Simulation summary

Compound  Space group  System  Method  Remark  Result
Ti6CN3  P21/m  (100) surface, 8.0 Å film  rVV10  -  work function 3.56 eV
Rh3Cu5  R-3m  neutral Rh antisite on the Cu site (site 3 of 3), supercell size: 32 atoms  HSEsol  -  density of states within about 0.4 eV of the Fermi level 0.641 states/eV per atom
Pt4CuGa  C2/m  -  vdW-DF2  -  density of states within about 0.2 eV of the Fermi level 0.463 states/eV per atom
Ca4PdN2  Cmcm  -  HSE06 hybrid DFT  -  theoretical widest gap near the Fermi level 0.789 eV; theoretical gap between filled and empty levels 0.789 eV
Ga4P3As  Cmc21  neutral vacancy on the As sublattice, supercell size: 32 atoms  DFT (PBEsol)  doubtful: the moment doesn't fit the electron count, so bands are partly filled on this k-mesh  net spin moment of the cell 0.700 μB; largest spin moment on one atom 0.070 μB
MgCd3S3Se  Cm  (010) facet, t_film = 10.3 Å  HSE06 hybrid DFT  -  theoretical smallest direct gap 2.785 eV
Pt3AgCu2Al2  Pmmm  neutral Al antisite on the Cu site, 32 atoms per supercell, pure elements as reference  HSE06 hybrid DFT  doubtful: it includes the strain energy of another functional's geometry  formation energy -1.05 eV
WRu5  -  thin film exposing the (10-10) face, ~8 Å thick ({11-20} of the parent hexagonal lattice), outermost Ru replaced by Co  DFT (PBEsol)  -  density of states within about 0.2 eV of the Fermi level 1.256 states/eV per atom; spin polarisation near the Fermi level -22.58 %; largest spin moment on one atom 1.666 μB